First-principles data

Crystal  Space group  Theory  Result
BaZn$_2$(PO$_4$)$_2$  #14  r2SCAN meta-GGA  shear modulus 23 GPa; E 62 GPa
Ba$_{15}$CaO$_4$F$_{24}$  #8  r2SCAN meta-GGA  ΔH$_f$ -3.9 eV per atom